Formula & System & Theory & Remark & Stable charge across the gap of GaN [e] \\
\hline
Mg_Ga defect near the interface of Si$_{3}$N$_{4}$ with the polar faces of GaN & 3.2 Å deep in GaN, interface 1, Ga-face (0001) GaN/Si$_{3}$N$_{4}$ & r2SCAN & one site in one model; shallow levels aren't counted & -1 \\